{"formula": "bare W(110) surface", "case": "reaction [S]* + Ru(tmm)(CO)3 → [S]Ru(tmm)(CO)2* + CO (Ru(tmm)(CO)3 = tricarbonyl(trimethylenemethane)ruthenium) at a full inhibitor layer of butanethiol (bound by BuSH → C4H9* + S* + ½ H2; 2.7 per nm²), less one molecule per cell,, 10 Pa gas pressure, 1.48 nm² cell", "xc": "transition-state theory on rev-vdW-DF2//r²SCAN+rVV10", "remark": "not checked against measurements; a lower path may exist; an upper limit; from a constrained structure, not a true saddle; the top may be a constrained point on the way into the layer; with estimated vibrations", "log10 of the first-order rate constant for reaction of the adsorbed species, in s⁻¹, at 250 °C": -17.1}
{"formula": "gaseous Sn(NCO)4", "case": "name: tetrakis(isocyanato)tin", "xc": "ωB97M-V//ωB97X-D3(BJ)", "remark": "not checked against measurements", "vertical ionization energy [eV]": 11.57, "AIE [eV]": 10.85, "EA_v [eV]": 0.59, "adiabatic electron affinity (EA_a) [eV]": 2.54, "vertical detachment energy of the anion [eV]": 4.29}
{"formula": "polar orthorhombic (Pca21) HfO₂ with Ca on 3.12% of the cation sites and compensating vacancies on 1.56% of the O sites", "case": "Hf₃₁CaO₆₃ SQS (one configuration), (001) film, in-plane strain 0% biaxial, single domain, long axis labelled 1, polarization axis labelled 3 with its sense taken from the fluorite parent", "xc": "DFT (r2SCAN)", "remark": "not checked against measurements", "out-of-plane d33,f of a substrate-clamped film [pm/V]": -2.94}
{"formula": "alpha-quartz silicon(IV) oxide", "sg": "P3₂21", "case": "As_Si, total magnetic moment 0 μB for q = +1 and 1 μB for q = 0", "xc": "DFT (r2SCAN)", "remark": "one charge is never the lowest (negative U); such values missed their lab check", "PL FWHM (0 K, electron capture, initial charge +1) [eV]": 0.51}
{"formula": "N on O's site in amorphous In-Ga oxide (In:Ga = 3:1)", "case": "at an O site originally bonded to Ga at 1.91 Å, In at 2.20 Å, In at 2.21 Å, In at 2.33 Å, Fermi level at the conduction band minimum, against ½N2 and ½O2", "xc": "HISS", "remark": "a learned potential made the glass; not checked against measurements, and a related check on crystals missed; a single hole may be bound too weakly; one site in one model", "E_f (q = 0) [eV]": 5.12}
{"formula": "*CH₃CCHCCH + *O → *CH₂CCHCCH + *OH on Mo(321)", "xc": "rev-vdW-DF2", "r(C···H) of the scissile bond in the transition structure [angstrom]": 1.61, "H-O bond length in the transition state (forming bond) [angstrom]": 1.16, "imaginary frequency of the transition state (magnitude, rigid slab) [1/cm]": 1112, "transition-state net Bader charge of the adsorbate [e]": -2.62, "E_ZPE(TS) − E_ZPE(IS) [eV]": -0.12}
{"formula": "gas-phase reaction Te(NEt2)2 + NH3 → Te(NH2)(NEt2) + HNEt2", "xc": "transition-state theory on ωB97M-V//PBE0-D3(BJ)", "remark": "not checked against measurements; the barrier from the reactants' complex may be much higher", "log10 of the pseudo-first-order rate constant in s⁻¹ at 100 Pa of co-reactant and 200 °C": -6.6, "log10 of the pseudo-first-order rate constant in s⁻¹ at 100 Pa of co-reactant and 300 °C": -5.1, "log10 of the pseudo-first-order rate constant in s⁻¹ at 100 Pa of co-reactant and 400 °C": -4.0}
{"formula": "gas-phase dissociative electron attachment e⁻ + SiMe2(NCO) → SiMe2⁻ + NCO", "xc": "ωB97M-V//ωB97X-D3(BJ)", "remark": "not checked against measurements", "thermochemical onset at 0 K [eV]": 3.62}
{"formula": "6-layer MoSe₂ with AbA BcB CaC AbA BcB CaC stacking", "case": "stacking notation starts at the bottom, capitals mark anions", "xc": "DFT (LDA)", "remark": "not checked against measurements; the LDA lacks long-range dispersion", "per-interface interlayer cohesive energy [meV/Å²]": 12.84}
{"formula": "a 3-atom Mn cluster on bare AlN(10-10)", "case": "lowest heaped or upright form", "xc": "r²SCAN+rVV10", "remark": "the heaped form may be barely stable, or a saddle", "shortest Mn-Mn distance in the cluster [angstrom]": 2.59, "shortest distance to a surface N atom [angstrom]": 2.13, "sum of the Bader charges of the cluster atoms [e]": 1.20, "net spin magnetisation of the cluster by Hirshfeld partitioning [Bohr magnetons]": 3.8, "binding energy of the cluster to the surface, relative to the free cluster in the same frozen geometry (positive if bound) [eV]": 5.61}
{"formula": "CH₃CCHCCH₃ adsorbate on RuAl(100), Al-terminated", "xc": "r²SCAN+rVV10//rev-vdW-DF2", "remark": "the same calculation in rev-vdW-DF2 missed its lab check", "formation energy ΔE_f with respect to gaseous CH₄ and H₂ [eV]": 5.36}
{"formula": "single Cu adatom on Ir_1ML/Cu(111) (pseudomorphic)", "xc": "RPBE", "remark": "the same calculation in r2SCAN+rVV10 missed its lab check on metal adatoms; probably depends on the cell's size; the added element's arrangement is assumed", "E_ads (vs. isolated atom, negative = bound) [eV]": -2.550}
{"formula": "SrTiO3", "sg": "Pm-3m", "case": "cubic perovskite structure, in shear on (110) along [001], other stresses relaxed", "xc": "DFT-PBEsol", "remark": "in r2SCAN the structure is unstable, or nearly so, even before it's strained", "true (Cauchy) shear stress when sheared by 42% [GPa]": 38.3, "true (Cauchy) shear stress when sheared by 45.5% [GPa]": 38.5, "true (Cauchy) shear stress when sheared by 49% [GPa]": 37.8, "true (Cauchy) shear stress when sheared by 52.5% [GPa]": 36.6}
{"formula": "amorphous ternary oxide containing indium and zinc in a mole ratio of 1 to 1", "case": "In atom (bonded to 5 O at 2.09 to 2.16 Å), defect-free, melt-quenched sample 3", "xc": "LAK on r²SCAN geometries", "remark": "such values missed their lab check, which had only other elements; a learned potential made the glass", "¹¹⁵In quadrupolar coupling constant C_Q [MHz]": 285}
{"formula": "an NbOI2-type monolayer of NbOCl2", "case": "at -4% biaxial strain, relaxed from a polar start", "xc": "DFT (r2SCAN)", "remark": "not checked against measurements; it has no polar well", "VB edge position relative to E_vac on the upper side [eV]": -6.310, "E_CBM w.r.t. the vacuum above the top surface [eV]": -5.233}
{"formula": "single Cr atom on freestanding 1T-SnS₂ monolayer with one S vacancy in the top S layer", "case": "transition state for permeation through the layer", "xc": "r²SCAN+rVV10", "energy cost of deforming the sheet [eV]": 2.98}